| Crystal | Space group | Case | Theory | Remark | Result |
|---|---|---|---|---|---|
| Al(111) (clean surface) | - | ordered monolayer of the sulfonic acid C8H18O3S (R-SO3H → RSO3* + ½ H2, R = octyl), Γ = 3.63 molecules nm⁻², 1/cell | r²SCAN+rVV10 on rev-vdW-DF2 geometries | not checked against measurements | work function Φ of the uncoated substrate 4.17 eV |
| non-crystalline Ga2O3 | - | O atom (bonded to 3 Ga; 3.33 Å from the defect) at an O vacancy (charge +2; the missing O was bonded to 4 Ga; nearest metals Ga at 2.1 Å, Ga at 2.1 Å, Ga at 2.3 Å, Ga at 2.4 Å and Ga at 3.1 Å) | r2SCAN | not checked against measurements; a learned potential made the glass; without the cell's charged background, about 0.2 eV higher per unit of positive charge; with the core hole its sign may differ | initial-state chemical shift of the O 1s binding energy from its mean in the defect-free film 0.34 eV; initial-state chemical shift of the O 1s XPS binding energy from the same atom's defect-free value 0.31 eV |
| bare, unpassivated (100) TiN | - | C atom (in C4H10O3P; bonded to 2 H, C and P) of reacted BuPO3H2 (split into C4H10O3P (on Ti) and H (on Ti)), surface coverage 0.56 nm⁻² | PBEsol ΔSCF on r²SCAN+rVV10 geometries | its lab check passed, but had no case like this; other products may be lower; the hole is probably overscreened in this small cell; a charge-transfer final state, so the main line may lie higher | C 1s binding energy (referenced to the Fermi level, calibrated to one measured line) 285.86 eV |
| Al4Sb3As | P-43m | substitutional silver on the aluminum site (Ag(Al)), chemically ordered alloy | r²SCAN+rVV10 | - | dNN(Ag–As) at q = -1 2.55 Å; distance of the Ag atom from the lattice site, charge -1 0.13 Å; dNN(Ag–As) at q = -2 2.55 Å; distance of the Ag atom from the lattice site, charge -2 0.10 Å |
| gas-phase reaction of Ir(hfac)(CO)2 with CH3OH to give IrH(CH3O)(hfac)(CO)2 | - | hfac: hexafluoroacetylacetonate | ωB97M-V//ωB97X-D3(BJ) | - | Eckart-barrier tunneling enhancement factor at the highest saddle point at 100 °C 4.8; Eckart-barrier tunneling enhancement factor at the highest saddle point at 200 °C 2.4; Eckart-barrier tunneling enhancement factor at the highest saddle point at 300 °C 1.8; Eckart-barrier tunneling enhancement factor at the highest saddle point at 400 °C 1.5 |
| HfZrO4 | Pc | substitutional sulfur on the oxygen site (S(O)), O site, 1 Hf + 2 Zr neighbours at a mean 2.11 Å, net moment 0 μB at charge 0 and 1 μB at charge -1, metastable form at charge 0 | HISS | the host also self-traps holes; such values missed their lab check | vertical emission energy for radiative hole capture at charge state -1 5.12 eV |
| glassy GeSe2 | - | reaction Ge-Se + HBr → Ge-Br + H-Se of one molecule with one Ge-Se bond, attack at the Ge of one GeSe3 unit, 2.65 Å bond taken as typical, leaving Se shared by 3 Ge at 97° and 105° to this bond | rev-vdW-DF2 on r²SCAN+rVV10 geometries | not checked against measurements; a learned potential made the glass | initial-state energy (molecule next to the bond) referenced to the free gas and the bare glass -0.02 eV |
| polar orthorhombic Hf0.5Zr0.5O2 (space group Pca2_1) with 6.25% of the cations replaced by Sr and 6.25% by W | - | no applied stress, Hf14Zr14Sr2W2O64 quasirandom supercell (one configuration), homogeneous reversal via polar-spacer layer interchange | r²SCAN+rVV10 | not checked against measurements | polarisation switching barrier 28.9 meV per formula unit; energy of the polarization-reversed state with respect to the starting state, for a fixed dopant arrangement -7.2 meV per formula unit; ferroelectric polarization Ps along c, half of the total reversal 2P_s 52.3 μC/cm2 |